Computed values

## a-InGaZnO₄ at a low density of 5.24 g/cm³, O atom (bonded to 2 Ga and 2 Zn; 3.78 Å from the defect) at an O vacancy holding one H (charge -1; as H on metal; the missing O was bonded to 2 In and 2 Zn; nearest metals In at 1.7 Å, Zn at 1.8 Å, In at 2.1 Å, Zn at 2.3 Å and Ga at 3.4 Å)
DFT-r2SCAN results
remark: not checked against measurements; a learned potential made the glass; it may ionize in a larger cell; metals trap two of the electrons, and in HSE06 such forms are almost never as stable as charge +1; without the cell's charged background, about 0.2 eV higher per unit of positive charge; with the core hole its sign may differ
initial-state ΔBE(O 1s) vs. the O mean in the defect-free film: 0.57 eV
O 1s binding energy shift in the initial-state approximation, relative to the same atom without the defect: -0.13 eV

## amorphous indium gallium zinc oxide with an atomic ratio of In:Ga:Zn = 3:1:1, O atom (bonded to 4 In; 3.68 Å from the defect) at interstitial H (charge -1; as a hydroxyl; nearest metals In at 2.7 Å, In at 2.8 Å, In at 2.9 Å, Ga at 2.9 Å and Zn at 3.1 Å)
DFT-r2SCAN results
remark: not checked against measurements; a learned potential made the glass; it may ionize in a larger cell; metals trap two of the electrons, and in HSE06 such forms are almost never as stable as charge +1; includes a lasting rearrangement of the glass; without the cell's charged background, about 0.2 eV higher per unit of positive charge; with the core hole its sign may differ
initial-state ΔBE(O 1s) vs. the O mean in the defect-free film: 0.03 eV
O 1s binding energy shift in the initial-state approximation, relative to the same atom without the defect: 0.18 eV

## Ga₂O₃ in the amorphous phase, O atom (bonded to 3 Ga; 3.03 Å from the defect) at interstitial H (charge +1; as a hydroxyl; nearest metals Ga at 2.4 Å, Ga at 2.5 Å, Ga at 2.5 Å, Ga at 2.7 Å and Ga at 2.8 Å)
DFT-r2SCAN results
remark: not checked against measurements; a learned potential made the glass; without the cell's charged background, about 0.2 eV higher per unit of positive charge; with the core hole its sign may differ
initial-state ΔBE(O 1s) vs. the O mean in the defect-free film: 0.29 eV
O 1s binding energy shift in the initial-state approximation, relative to the same atom without the defect: -0.31 eV

## amorphous In-Ga-Zn oxide (In:Ga:Zn = 2:2:1), O atom (bonded to 2 In and 1 Ga; 3.40 Å from the defect) at interstitial H (charge -1; as H on metal; nearest metals In at 1.7 Å, In at 3.1 Å, In at 3.2 Å, Ga at 3.4 Å and Ga at 3.5 Å)
DFT-r2SCAN results
remark: not checked against measurements; a learned potential made the glass; usually not the lowest form at this charge; includes a lasting rearrangement of the glass; without the cell's charged background, about 0.2 eV higher per unit of positive charge; with the core hole its sign may differ
initial-state ΔBE(O 1s) vs. the O mean in the defect-free film: 0.29 eV
O 1s binding energy shift in the initial-state approximation, relative to the same atom without the defect: 0.03 eV

## amorphous indium gallium zinc oxide with an atomic ratio of In:Ga:Zn = 1:1:4, O atom (bonded to 1 Ga and 2 Zn; 1.73 Å from the defect) at interstitial H (charge -1; as a hydroxyl; nearest metals Zn at 2.5 Å, Zn at 2.5 Å, Zn at 2.5 Å, Zn at 2.6 Å and Zn at 3.1 Å)
DFT-r2SCAN results
remark: not checked against measurements; a learned potential made the glass; metals trap two of the electrons, and in HSE06 such forms are almost never as stable as charge +1; without the cell's charged background, about 0.2 eV higher per unit of positive charge; with the core hole its sign may differ
initial-state ΔBE(O 1s) vs. the O mean in the defect-free film: -0.26 eV
O 1s binding energy shift in the initial-state approximation, relative to the same atom without the defect: -0.29 eV

## amorphous indium-zinc oxide (1:3 In:Zn), O atom (bonded to 4 Zn; 3.13 Å from the defect) at interstitial H (charge -1; as a hydroxyl; nearest metals Zn at 2.3 Å, Zn at 2.4 Å, Zn at 2.5 Å, Zn at 2.7 Å and Zn at 2.9 Å)
DFT-r2SCAN results
remark: not checked against measurements; a learned potential made the glass; it may ionize in a larger cell; metals trap two of the electrons, and in HSE06 such forms are almost never as stable as charge +1; includes a lasting rearrangement of the glass; without the cell's charged background, about 0.2 eV higher per unit of positive charge; with the core hole its sign may differ
initial-state ΔBE(O 1s) vs. the O mean in the defect-free film: -0.45 eV
O 1s binding energy shift in the initial-state approximation, relative to the same atom without the defect: -0.15 eV

## amorphous In-Zn oxide (In:Zn = 1:1), O atom (bonded to 3 In and 1 Zn; 3.02 Å from the defect) at interstitial H (charge -1; as a hydroxyl; nearest metals In at 2.6 Å, In at 2.7 Å, In at 2.7 Å, Zn at 2.9 Å and Zn at 3.1 Å)
DFT-r2SCAN results
remark: not checked against measurements; a learned potential made the glass; metals trap two of the electrons, and in HSE06 such forms are almost never as stable as charge +1; includes a lasting rearrangement of the glass; without the cell's charged background, about 0.2 eV higher per unit of positive charge; with the core hole its sign may differ
initial-state ΔBE(O 1s) vs. the O mean in the defect-free film: 0.58 eV
O 1s binding energy shift in the initial-state approximation, relative to the same atom without the defect: -0.01 eV

## amorphous indium gallium zinc oxide with an atomic ratio of In:Ga:Zn = 4:2:3, O atom (bonded to 2 In, 1 Ga and 1 Zn; 2.67 Å from the defect) at interstitial H (charge -1; as H on metal; nearest metals In at 1.8 Å, In at 2.2 Å, Zn at 2.4 Å, In at 2.5 Å and In at 3.1 Å)
DFT-r2SCAN results
remark: not checked against measurements; a learned potential made the glass; usually not the lowest form at this charge; without the cell's charged background, about 0.2 eV higher per unit of positive charge; with the core hole its sign may differ
initial-state ΔBE(O 1s) vs. the O mean in the defect-free film: 0.11 eV
O 1s binding energy shift in the initial-state approximation, relative to the same atom without the defect: 0.03 eV

## amorphous indium-zinc oxide (2:1 In:Zn), O atom (of a hydroxyl; neighbours In at 2.18 Å (which has 5 O), In at 2.30 Å (6 O), In at 2.63 Å (6 O); H at 0.978 Å; 0.98 Å from the defect) at interstitial H (charge +1; as a hydroxyl; nearest metals Zn at 2.7 Å, In at 2.7 Å, In at 2.9 Å, Zn at 3.0 Å and In at 3.2 Å)
DFT-r2SCAN results
remark: not checked against measurements; a learned potential made the glass; without the cell's charged background, about 0.2 eV higher per unit of positive charge; with the core hole its sign may differ
initial-state ΔBE(O 1s) vs. the O mean in the defect-free film: 0.69 eV
O 1s binding energy shift in the initial-state approximation, relative to the same atom without the defect: 0.93 eV

## amorphous indium gallium zinc oxide with an atomic ratio of In:Ga:Zn = 5:1:3, O atom (bonded to 2 In and 2 Zn; 2.61 Å from the defect) at interstitial H (charge -1; as H on metal; nearest metals In at 1.8 Å, Zn at 1.9 Å, In at 2.7 Å, Zn at 2.8 Å and Zn at 3.6 Å)
DFT-r2SCAN results
remark: not checked against measurements; a learned potential made the glass; usually not the lowest form at this charge; without the cell's charged background, about 0.2 eV higher per unit of positive charge; with the core hole its sign may differ
initial-state ΔBE(O 1s) vs. the O mean in the defect-free film: -0.26 eV
O 1s binding energy shift in the initial-state approximation, relative to the same atom without the defect: -0.60 eV

## amorphous indium gallium zinc oxide with an atomic ratio of In:Ga:Zn = 1:3:6, O atom (bonded to 1 Ga and 3 Zn; 3.10 Å from the defect) at an O vacancy holding two H (charge 0; as two H on metals; the missing O was bonded to 1 Ga and 3 Zn; nearest metals Zn at 2.0 Å, Zn at 2.1 Å, Ga at 2.6 Å, Zn at 2.8 Å and Zn at 3.3 Å)
DFT-r2SCAN results
remark: not checked against measurements; a learned potential made the glass; with the core hole its sign may differ
initial-state ΔBE(O 1s) vs. the O mean in the defect-free film: 0.16 eV
O 1s binding energy shift in the initial-state approximation, relative to the same atom without the defect: 0.08 eV